First-principles data

Task: estimate the DFT (r2SCAN) result for the (110) surface of Dy2Ni3Ga5 (Ibam).
Answer: specific surface energy 1.65 J/m2

Task: estimate the DFT (r2SCAN) result for a (210) slab of Mg₂PSb₃Si₂ (C2, monoclinic).
Answer: specific surface energy 0.63 J/m2